Calculated properties

| formula | space group | functional | EFG tensor eigenvalue Vzz for Ti [×10²¹ V/m²] | ηQ(Ti) | magnitude of the Ti quadrupole coupling constant [MHz] | frequency of the uppermost Ti NQR line [MHz] | EFG tensor eigenvalue Vzz for Nb [×10²¹ V/m²] | ηQ(Nb) |
|---|---|---|---|---|---|---|---|---|
| orthorhombic TiNbPd2 | Pmmm | r²SCAN | -1.46 | 0.51 | 8.70 | 1.81 | 1.62 | 0.40 |